Calculated properties

rev-vdW-DF2 gives the band of the Si-O stretch of O bonded to Si and Zr (one mode per cell) at the reacting site after the step O-SiMe3* + ZrCp(NMe2)3 → O-Zr(C5H5)(NMe2)2* + SiMe3(NMe2) (earlier: SiMe3(NMe2) binds at O-H and loses NMe2 as HNMe2) on α-cristobalite SiO2(101) with 4.9 single silanols per nm² (1.6 nm² cell) (remark: such values missed their lab check in r2SCAN+rVV10; the product may have lower forms) a vibrational frequency in the harmonic approximation of 1011 cm⁻¹.
r²SCAN+rVV10 gives the band of the bend of CH bonded to three Si (mixed with the scissor of AsH2 bonded to Si; 3 modes per cell) at the reacting site after the step AsH3(g) → AsH2* + H* (at the two atoms of one dimer (bare Si and bare C)) on clean Si(001)-2×1 (2.4 nm² cell) (remark: the product may have lower forms) an intensity-weighted harmonic frequency ΣI_iω_i/ΣI_i of 959 cm⁻¹ and an ω_harm (D in place of H) of 718 cm⁻¹.
r²SCAN+rVV10 gives the band of the skeletal bend at Si bonded to three F and Mo (mixed with the Mo-F stretch of F bonded to Mo and Si; the lower in wavenumber of 2 such; one mode per cell) at the reacting site before the step F* + SiF3* → SiF4 (earlier: SiF4 dissociates at its bond to F) on clean Mo(110) (1.1 nm² cell) (remark: such values missed their lab check in r2SCAN+rVV10) a vibrational frequency in the harmonic approximation of 312 cm⁻¹.
r²SCAN+rVV10 gives the band of the C-H stretch of CH3 bonded to N (one mode per cell) at the reacting site after the step O-H* + Hf(NMe2)4 → O-Hf(NMe2)3* + HNMe2 on Si₀.₅Ge₀.₅(100) bearing OH at the Si end and H at the Ge end of each dimer, zigzagging along the dimer row (1.2 nm² cell) (remark: one random arrangement of the alloy; the product may have lower forms) a vibrational frequency in the harmonic approximation of 2978 cm⁻¹, an anharmonic wavenumber estimated from a Morse potential of 2844 cm⁻¹ and an ω_harm (D in place of H) of 2200 cm⁻¹.
r²SCAN+rVV10 predicts that the band of the bend of OH bonded to two Hf (the 2nd highest in wavenumber of 6 such; one mode per cell) at the reacting site after the step O-H* + TaCl5 → O-TaCl4* + HCl on hydroxylated monoclinic HfO₂(-111) slab carrying 2.3 bridging and 2.3 terminal OH groups per square nanometer (1.3 nm² cell) (remark: such values missed their lab check in r2SCAN+rVV10; the product may have lower forms) has a vibrational frequency in the harmonic approximation of 1021 cm⁻¹ and an ω_harm (D in place of H) of 748 cm⁻¹.